Crystal  Space group  Case  Theory  Remark  Result
LaInTeO6  P312  (11-22) surface, ending in O over O  r2SCAN meta-GGA  -  surface energy 1.10 J/m2
bixbyite In2O3  Ia-3  C_O–Sn_In  HSE06 hybrid DFT  C_O–Sn_In(+5) may not be converged  net spin moment (charge +5) 0 μB
BiSbAs2  R3m  -  r2SCAN+rVV10  -  layer thickness between outermost nuclei 5.23 Å; layer strain when freed -0.7 %; layer spacing in the crystal 8.05 Å; shortest contact between layers 3.70 Å
Sn2Co2Th(100) surface  P4/nmm  terminated by Sn2Co2Th over Sn2Co2Th  r2SCAN meta-GGA  -  surface energy 1.24 J/m2